Computed values

Calculations on acid hydrolysis of the Si–O bond in SiF₃-OPO(OH)₂ (a cluster model of phosphosilicate glass) by H₃O⁺ in aqueous solution (microsolvated by 3 extra waters, 1 mol/L etchant, associative route) with ωB97M-V/SMD//B3LYP-D4 (remark: this method missed its lab check; probably too high, as the hydronium must stay beside the bond) yield a Gibbs free energy of the reactant complex relative to the separated reactants at 25 °C of 13.9 kJ mol⁻¹, a Gibbs free energy change at 25 °C from the separated reactants to transition state 1 (Si-O bond-forming step) of 26.8 kJ mol⁻¹, a ΔG(INT1, adduct) at 25 °C relative to separated reactants of 12.8 kJ mol⁻¹, a ΔG of the second intermediate vs. separated reactants (adduct, 25 °C) of -3.5 kJ mol⁻¹, a Gibbs free energy change from the isolated reactants to the third transition state (coupled Si-O cleavage and H transfer) at 25 °C of 26.2 kJ mol⁻¹ and a ΔG of the product complex vs. separated reactants (25 °C) of 8.4 kJ mol⁻¹.

Calculations on SnCl₄ on a Si(100)-(2×1) slab whose dimers each hold one OH and one H, with all OH on the same side of the row (coverage 0.85 per nm², reacted: split into SnCl3 (on Si) and Cl (on Si), 1 Sn-Cl bond opened) with ωB97M-V//r2SCAN+rVV10 (remark: not checked against measurements; other products may be lower) yield a reactive adsorption energy E_ads vs. gas-phase adsorbate (more negative = stronger binding) of -1.60 eV.

With CCSD(T)//ωB97X-D3(BJ), we obtain for Cl atom loss from gaseous SbOCl₃ to form SbOCl₂ (remark: not checked against measurements) a bond dissociation energy D_0 of 2.86 eV.

Calculations on gaseous SiCl3(SH) (name: trichloro(sulfanyl)silane) with ωB97M-V without VV10//ωB97X-D3(BJ) yield an electric dipole moment of 1.02 D.

With ωB97M-V//r2SCAN+rVV10 with a CCSD(T) cluster correction, we obtain for the reaction OH* + MeSO3H → O3SMe* + H2O (MeSO3H = methanesulfonic acid) on methylated amorphous SiO2 (a model of SiOCH), with 2.8 Si-CH3 and 1.4 OH per nm² (1.45 nm² cell) (remark: r2SCAN+rVV10 missed its lab check on barriers; a higher saddle may lie on the way; a lower path may exist; one patch of a glass that a learned potential made; the saddle covers only part of the step; the slab may have a lower form) an apparent barrier (transition state vs. separated reactants) of -0.03 eV.

With transition-state theory with Eckart tunneling on PBE0-D3(BJ)//ωB97X-D3(BJ), we obtain for the abstraction reaction WO₂Cl₂ + H → WO₂Cl + HCl in the gas phase (remark: not checked against measurements; strong spin-orbit coupling is left out) a log10 of the bimolecular rate constant in cm³/(molecule·s) at 100 °C (high-pressure limit) of -12.7, a log10 of the bimolecular rate constant in cm³/(molecule·s) at 200 °C (high-pressure limit) of -12.2, a log10 of the bimolecular rate constant in cm³/(molecule·s) at 300 °C (high-pressure limit) of -11.9 and a log10 of the bimolecular rate constant in cm³/(molecule·s) at 400 °C (high-pressure limit) of -11.6.

Calculations on Al(CH₃)ClF* → AlClF* + CH₃* on Al-terminated Al₃Ti(110) with rev-vdW-DF2 (remark: this method missed its lab check; the top lies below the separated reactants or products) yield a reaction barrier measured from the adsorbed reactant of 0.40 eV and an apparent activation barrier, referenced to the gas-phase reactant of -1.41 eV.

With HSE06, we obtain for the La_Hf–V_O complex in baddeleyite-type HfO₂ (O site, CN = 3 (Hf), d_avg = 2.08 Å, M = 1 μB (q = 0), 0 μB (q = -1)) (remark: such barriers missed their lab check, and real ones can be far lower) a classical electron-capture energy barrier from the crossing of the configuration-coordinate curves, initial charge 0 of 0.01 eV and a ΔEb for e⁻ capture (Marcus), initial charge state 0 of 0.01 eV.

With TASK on r2SCAN geometries, we obtain for Bi-substituted InP (F-43m, P-site dopant fraction 6.25%, dopant concentration 1.2×10²¹ cm⁻³) (periodic dopant array, charge state q = 0, cell fixed to the undoped r2SCAN+rVV10 lattice, no SOC) (remark: not checked against measurements) a ΔE on doping of the lowest split VBM level of -0.695 eV, a lowest-sublevel spectral weight of the split valence band edge Ev of 13 %, a ΔE on doping of the 2nd-lowest split VBM level of 0.219 eV and a spectral weight of the second-lowest VBM-derived level of 85 %.

With RPBE ΔSCF on r2SCAN+rVV10 geometries, we obtain for a Cl atom (bonded to Mo, and to Ir of the surface; Cl-Mo 2.57 Å, Cl-surface Ir 2.38 Å; one of 2 alike) of intact adsorbed MoOCl4 on clean Ir(111) surface (surface coverage 0.98 nm⁻²) (remark: not checked against measurements; partly dissociated, with a bond stretched by over 18%; at best metastable, as a reacted form is lower) a Cl 2p3/2 binding energy shift relative to Cl bonded to Mo in gas-phase MoOCl₄ (work function of the adsorbate-free surface added) of -2.22 eV.

With r2SCAN, we obtain for Ce-doped monoclinic Hf₀.₅Zr₀.₅O₂ (P21/c) with 6.25% of cation sites substituted (on a (111) polar-phase template at +1% epitaxial strain, in its own energetically favored orientation, one Hf₁₅Zr₁₅Ce₂O₆₄ quasirandom configuration) (remark: not checked against measurements) an energy above the polar Pca2_1 film of 28.7 meV per formula unit.

Calculations on the gas-phase reaction SiBr2I2 → SiBrI2 + Br with RPBE//PBE0-D3(BJ) (remark: not checked against measurements) yield an enthalpy of reaction at 298 K of 302.0 kJ mol⁻¹.